When the (010) surface plane of monoclinic GeO4Si in Pc (21.2 Å thick film) is calculated with PET-OMAD-S (machine-learned potential), the surface energy per unit area is 1.5 J m⁻².